Simulation summary

O₁₂Sc₆Te (#148), electrons as charge carriers / r2SCAN+SOC / Seebeck coefficient S at T = 600 K and doping concentration 1e+18 cm⁻³: -720 μV/K / Seebeck coefficient S at T = 600 K and doping concentration 1e+19 cm⁻³: -522 μV/K / Seebeck coefficient S at T = 600 K and doping concentration 1e+20 cm⁻³: -325 μV/K / Seebeck coefficient S at T = 600 K and doping concentration 1e+21 cm⁻³: -140 μV/K
As₄Sr₃ (#43), electrons as charge carriers / r2SCAN+SOC (remark: The undoped crystal's own electrons and holes change the coefficient by 10 μV/K or more up to 10¹⁹ per cm³ at 900 K, and the second set's often at heavier doping and lower temperature too. Those values hang on the gap, and on giving electrons and holes the same relaxation time. r2SCAN usually makes a gap too narrow. HSE06 gives these bands a gap of 1.12 eV) / Seebeck coefficient S at T = 600 K and doping concentration 1e+18 cm⁻³: -603 μV/K / Seebeck coefficient S at T = 600 K and doping concentration 1e+19 cm⁻³: -408 μV/K / Seebeck coefficient S at T = 600 K and doping concentration 1e+20 cm⁻³: -223 μV/K / Seebeck coefficient S at T = 600 K and doping concentration 1e+21 cm⁻³: -79 μV/K
O₆Pt₃Zn (#65), valence-band holes / r2SCAN+SOC (remark: The undoped crystal's own electrons and holes change the coefficient by 10 μV/K or more up to 10¹⁹ per cm³ at 600 K and up to 10²⁰ at 900 K, and the second set's often at heavier doping and lower temperature too. Those values hang on the gap, and on giving electrons and holes the same relaxation time. r2SCAN usually makes a gap too narrow. HSE06 gives these bands a gap of 1.12 eV) / Seebeck coefficient S at T = 600 K and doping concentration 1e+18 cm⁻³: 336 μV/K / Seebeck coefficient S at T = 600 K and doping concentration 1e+19 cm⁻³: 425 μV/K / Seebeck coefficient S at T = 600 K and doping concentration 1e+20 cm⁻³: 315 μV/K / Seebeck coefficient S at T = 600 K and doping concentration 1e+21 cm⁻³: 104 μV/K
olivine GeInLiO₄, electrons as charge carriers / HSE06+SOC / Seebeck coefficient S at T = 600 K and doping concentration 1e+18 cm⁻³: -446 μV/K / Seebeck coefficient S at T = 600 K and doping concentration 1e+19 cm⁻³: -253 μV/K / Seebeck coefficient S at T = 600 K and doping concentration 1e+20 cm⁻³: -93 μV/K
AgIn₅S₄Se₄ (#111), valence-band holes / r2SCAN+SOC (remark: The undoped crystal's own electrons and holes change the coefficient by 10 μV/K or more up to 10¹⁸ per cm³ at 600 K and up to 10¹⁹ at 900 K, and the second set's often at heavier doping and lower temperature too. Those values, of which some even have their sign reversed, hang on the gap, and on giving electrons and holes the same relaxation time. r2SCAN usually makes a gap too narrow. HSE06 gives these bands a gap of 1.21 eV) / Seebeck coefficient S at T = 600 K and doping concentration 1e+18 cm⁻³: 664 μV/K / Seebeck coefficient S at T = 600 K and doping concentration 1e+19 cm⁻³: 523 μV/K / Seebeck coefficient S at T = 600 K and doping concentration 1e+20 cm⁻³: 325 μV/K / Seebeck coefficient S at T = 600 K and doping concentration 1e+21 cm⁻³: 129 μV/K
BiLaO₄ (#15), electrons as charge carriers / HSE06+SOC / Seebeck coefficient S at T = 600 K and doping concentration 1e+18 cm⁻³: -483 μV/K / Seebeck coefficient S at T = 600 K and doping concentration 1e+19 cm⁻³: -288 μV/K / Seebeck coefficient S at T = 600 K and doping concentration 1e+20 cm⁻³: -118 μV/K
AlInMgS₄ (#82), valence-band holes / r2SCAN+SOC / Seebeck coefficient S at T = 600 K and doping concentration 1e+18 cm⁻³: 804 μV/K / Seebeck coefficient S at T = 600 K and doping concentration 1e+19 cm⁻³: 605 μV/K / Seebeck coefficient S at T = 600 K and doping concentration 1e+20 cm⁻³: 407 μV/K / Seebeck coefficient S at T = 600 K and doping concentration 1e+21 cm⁻³: 211 μV/K
Mg2C3 (C2/m), electrons / r2SCAN+SOC / Seebeck coefficient S at T = 600 K and doping concentration 1e+18 cm⁻³: -555 μV/K / Seebeck coefficient S at T = 600 K and doping concentration 1e+19 cm⁻³: -361 μV/K / Seebeck coefficient S at T = 600 K and doping concentration 1e+20 cm⁻³: -198 μV/K / Seebeck coefficient S at T = 600 K and doping concentration 1e+21 cm⁻³: -89 μV/K
Al₂AsSb (#122), electrons as charge carriers / r2SCAN+SOC / Seebeck coefficient S at T = 600 K and doping concentration 1e+18 cm⁻³: -570 μV/K / Seebeck coefficient S at T = 600 K and doping concentration 1e+19 cm⁻³: -373 μV/K / Seebeck coefficient S at T = 600 K and doping concentration 1e+20 cm⁻³: -187 μV/K / Seebeck coefficient S at T = 600 K and doping concentration 1e+21 cm⁻³: -65 μV/K
F₃Ga₂O₉P₃ (#176), electrons as charge carriers / r2SCAN+SOC / Seebeck coefficient S at T = 600 K and doping concentration 1e+18 cm⁻³: -507 μV/K / Seebeck coefficient S at T = 600 K and doping concentration 1e+19 cm⁻³: -311 μV/K / Seebeck coefficient S at T = 600 K and doping concentration 1e+20 cm⁻³: -134 μV/K
BaCa(CO3)2 (P321), holes / r2SCAN+SOC / Seebeck coefficient S at T = 600 K and doping concentration 1e+18 cm⁻³: 758 μV/K / Seebeck coefficient S at T = 600 K and doping concentration 1e+19 cm⁻³: 559 μV/K / Seebeck coefficient S at T = 600 K and doping concentration 1e+20 cm⁻³: 361 μV/K / Seebeck coefficient S at T = 600 K and doping concentration 1e+21 cm⁻³: 162 μV/K
Ba₂SSe (#166), valence-band holes / HSE06+SOC / Seebeck coefficient S at T = 600 K and doping concentration 1e+18 cm⁻³: 676 μV/K / Seebeck coefficient S at T = 600 K and doping concentration 1e+19 cm⁻³: 479 μV/K / Seebeck coefficient S at T = 600 K and doping concentration 1e+20 cm⁻³: 292 μV/K / Seebeck coefficient S at T = 600 K and doping concentration 1e+21 cm⁻³: 145 μV/K
SrAl₂O₄ (strontium aluminate) (#5), valence-band holes / HSE06+SOC (remark: The holes are so heavy that they may hop rather than move in bands, which the calculation assumes) / Seebeck coefficient S at T = 600 K and doping concentration 1e+18 cm⁻³: 846 μV/K / Seebeck coefficient S at T = 600 K and doping concentration 1e+19 cm⁻³: 648 μV/K / Seebeck coefficient S at T = 600 K and doping concentration 1e+20 cm⁻³: 449 μV/K / Seebeck coefficient S at T = 600 K and doping concentration 1e+21 cm⁻³: 250 μV/K
CaGaLaO₄ (#62), electrons as charge carriers / HSE06+SOC / Seebeck coefficient S at T = 600 K and doping concentration 1e+18 cm⁻³: -485 μV/K / Seebeck coefficient S at T = 600 K and doping concentration 1e+19 cm⁻³: -290 μV/K / Seebeck coefficient S at T = 600 K and doping concentration 1e+20 cm⁻³: -119 μV/K
C₂H₆KN₄O₄P (#43), valence-band holes / r2SCAN+SOC (remark: The holes are so heavy that they may hop rather than move in bands, which the calculation assumes) / Seebeck coefficient S at T = 600 K and doping concentration 1e+18 cm⁻³: 809 μV/K / Seebeck coefficient S at T = 600 K and doping concentration 1e+19 cm⁻³: 611 μV/K / Seebeck coefficient S at T = 600 K and doping concentration 1e+20 cm⁻³: 412 μV/K / Seebeck coefficient S at T = 600 K and doping concentration 1e+21 cm⁻³: 209 μV/K
B₁₂ClH₁₂Rb₃ (#166), electrons as charge carriers / HSE06+SOC / Seebeck coefficient S at T = 600 K and doping concentration 1e+18 cm⁻³: -480 μV/K / Seebeck coefficient S at T = 600 K and doping concentration 1e+19 cm⁻³: -285 μV/K / Seebeck coefficient S at T = 600 K and doping concentration 1e+20 cm⁻³: -115 μV/K
CsGaHP3O10 (C2), electrons / HSE06+SOC / Seebeck coefficient S at T = 600 K and doping concentration 1e+18 cm⁻³: -490 μV/K / Seebeck coefficient S at T = 600 K and doping concentration 1e+19 cm⁻³: -295 μV/K / Seebeck coefficient S at T = 600 K and doping concentration 1e+20 cm⁻³: -121 μV/K
IrS2 (Pnma), holes / HSE06+SOC / Seebeck coefficient S at T = 600 K and doping concentration 1e+18 cm⁻³: 710 μV/K / Seebeck coefficient S at T = 600 K and doping concentration 1e+19 cm⁻³: 512 μV/K / Seebeck coefficient S at T = 600 K and doping concentration 1e+20 cm⁻³: 314 μV/K / Seebeck coefficient S at T = 600 K and doping concentration 1e+21 cm⁻³: 124 μV/K
CuS₂Y (#62), electrons as charge carriers / HSE06+SOC / Seebeck coefficient S at T = 600 K and doping concentration 1e+18 cm⁻³: -680 μV/K / Seebeck coefficient S at T = 600 K and doping concentration 1e+19 cm⁻³: -482 μV/K / Seebeck coefficient S at T = 600 K and doping concentration 1e+20 cm⁻³: -285 μV/K / Seebeck coefficient S at T = 600 K and doping concentration 1e+21 cm⁻³: -107 μV/K
Cu₂In₂S₃Te (#5), electrons as charge carriers / r2SCAN+SOC (remark: The undoped crystal's own electrons and holes change the coefficient by 10 μV/K or more up to 10¹⁸ per cm³ at 600 K and up to 10¹⁹ at 900 K, and the second set's often at heavier doping and lower temperature too. Those values hang on the gap, and on giving electrons and holes the same relaxation time. r2SCAN usually makes a gap too narrow. HSE06 gives these bands a gap of 1.01 eV) / Seebeck coefficient S at T = 600 K and doping concentration 1e+18 cm⁻³: -223 μV/K / Seebeck coefficient S at T = 600 K and doping concentration 1e+19 cm⁻³: -124 μV/K / Seebeck coefficient S at T = 600 K and doping concentration 1e+20 cm⁻³: -49 μV/K
GeS₂Sn (#26), valence-band holes / r2SCAN+SOC (remark: The undoped crystal's own electrons and holes change the coefficient by 10 μV/K or more up to 10¹⁸ per cm³ at 900 K, and the second set's often at heavier doping and lower temperature too. Those values hang on the gap, and on giving electrons and holes the same relaxation time. r2SCAN usually makes a gap too narrow. HSE06 gives these bands a gap of 1.28 eV) / Seebeck coefficient S at T = 600 K and doping concentration 1e+18 cm⁻³: 572 μV/K / Seebeck coefficient S at T = 600 K and doping concentration 1e+19 cm⁻³: 378 μV/K / Seebeck coefficient S at T = 600 K and doping concentration 1e+20 cm⁻³: 212 μV/K / Seebeck coefficient S at T = 600 K and doping concentration 1e+21 cm⁻³: 111 μV/K
Cd₅S₄Te (#119), electrons as charge carriers / r2SCAN+SOC (remark: The undoped crystal's own electrons and holes change the coefficient by 10 μV/K or more up to 10¹⁸ per cm³ at 900 K, and the second set's often at heavier doping and lower temperature too. Those values hang on the gap, and on giving electrons and holes the same relaxation time. r2SCAN usually makes a gap too narrow. HSE06 gives these bands a gap of 1.21 eV) / Seebeck coefficient S at T = 600 K and doping concentration 1e+18 cm⁻³: -333 μV/K / Seebeck coefficient S at T = 600 K and doping concentration 1e+19 cm⁻³: -155 μV/K / Seebeck coefficient S at T = 600 K and doping concentration 1e+20 cm⁻³: -50 μV/K
wurtz-kesterite Ag₂CdS₄Sn, electrons as charge carriers / HSE06+SOC / Seebeck coefficient S at T = 600 K and doping concentration 1e+18 cm⁻³: -363 μV/K / Seebeck coefficient S at T = 600 K and doping concentration 1e+19 cm⁻³: -179 μV/K / Seebeck coefficient S at T = 600 K and doping concentration 1e+20 cm⁻³: -57 μV/K
Y2GeO5 (P21/c), electrons / r2SCAN+SOC / Seebeck coefficient S at T = 600 K and doping concentration 1e+18 cm⁻³: -495 μV/K / Seebeck coefficient S at T = 600 K and doping concentration 1e+19 cm⁻³: -300 μV/K / Seebeck coefficient S at T = 600 K and doping concentration 1e+20 cm⁻³: -126 μV/K
Ba₅O₆Sr (#12), valence-band holes / HSE06+SOC / Seebeck coefficient S at T = 600 K and doping concentration 1e+18 cm⁻³: 778 μV/K / Seebeck coefficient S at T = 600 K and doping concentration 1e+19 cm⁻³: 580 μV/K / Seebeck coefficient S at T = 600 K and doping concentration 1e+20 cm⁻³: 383 μV/K / Seebeck coefficient S at T = 600 K and doping concentration 1e+21 cm⁻³: 195 μV/K
CaO₆SrTi₂ (#26), valence-band holes / HSE06+SOC / Seebeck coefficient S at T = 600 K and doping concentration 1e+18 cm⁻³: 835 μV/K / Seebeck coefficient S at T = 600 K and doping concentration 1e+19 cm⁻³: 637 μV/K / Seebeck coefficient S at T = 600 K and doping concentration 1e+20 cm⁻³: 439 μV/K / Seebeck coefficient S at T = 600 K and doping concentration 1e+21 cm⁻³: 244 μV/K
mixed-valence perovskite AuCl₃Cs, valence-band holes / r2SCAN+SOC (remark: The undoped crystal's own electrons and holes change the coefficient by 10 μV/K or more up to 10¹⁸ per cm³ at 600 K and up to 10¹⁹ at 900 K, and the second set's often at heavier doping and lower temperature too. Those values, of which some even have their sign reversed, hang on the gap, and on giving electrons and holes the same relaxation time. r2SCAN usually makes a gap too narrow. HSE06 gives these bands a gap of 0.94 eV) / Seebeck coefficient S at T = 600 K and doping concentration 1e+18 cm⁻³: 305 μV/K / Seebeck coefficient S at T = 600 K and doping concentration 1e+19 cm⁻³: 385 μV/K / Seebeck coefficient S at T = 600 K and doping concentration 1e+20 cm⁻³: 205 μV/K / Seebeck coefficient S at T = 600 K and doping concentration 1e+21 cm⁻³: 62 μV/K
In₃Sc₂Se₆Y (#12), valence-band holes / r2SCAN+SOC (remark: The undoped crystal's own electrons and holes change the coefficient by 10 μV/K or more up to 10¹⁸ per cm³ at 600 K and up to 10¹⁹ at 900 K, and the second set's often at heavier doping and lower temperature too. Those values hang on the gap, and on giving electrons and holes the same relaxation time. r2SCAN usually makes a gap too narrow) / Seebeck coefficient S at T = 600 K and doping concentration 1e+18 cm⁻³: 312 μV/K / Seebeck coefficient S at T = 600 K and doping concentration 1e+19 cm⁻³: 217 μV/K / Seebeck coefficient S at T = 600 K and doping concentration 1e+20 cm⁻³: 76 μV/K
AgP₂S₆Y (#163), valence-band holes / r2SCAN+SOC / Seebeck coefficient S at T = 600 K and doping concentration 1e+18 cm⁻³: 784 μV/K / Seebeck coefficient S at T = 600 K and doping concentration 1e+19 cm⁻³: 586 μV/K / Seebeck coefficient S at T = 600 K and doping concentration 1e+20 cm⁻³: 388 μV/K / Seebeck coefficient S at T = 600 K and doping concentration 1e+21 cm⁻³: 193 μV/K
CsLiSO₄ (lithium cesium sulfate) (#62), electrons as charge carriers / r2SCAN+SOC / Seebeck coefficient S at T = 600 K and doping concentration 1e+18 cm⁻³: -500 μV/K / Seebeck coefficient S at T = 600 K and doping concentration 1e+19 cm⁻³: -304 μV/K / Seebeck coefficient S at T = 600 K and doping concentration 1e+20 cm⁻³: -128 μV/K
CdMgSeTe (#24), valence-band holes / r2SCAN+SOC / Seebeck coefficient S at T = 600 K and doping concentration 1e+18 cm⁻³: 618 μV/K / Seebeck coefficient S at T = 600 K and doping concentration 1e+19 cm⁻³: 422 μV/K / Seebeck coefficient S at T = 600 K and doping concentration 1e+20 cm⁻³: 246 μV/K / Seebeck coefficient S at T = 600 K and doping concentration 1e+21 cm⁻³: 118 μV/K
As₂Cl₉Cs₃ (#164), valence-band holes / r2SCAN+SOC / Seebeck coefficient S at T = 600 K and doping concentration 1e+18 cm⁻³: 609 μV/K / Seebeck coefficient S at T = 600 K and doping concentration 1e+19 cm⁻³: 412 μV/K / Seebeck coefficient S at T = 600 K and doping concentration 1e+20 cm⁻³: 218 μV/K / Seebeck coefficient S at T = 600 K and doping concentration 1e+21 cm⁻³: 58 μV/K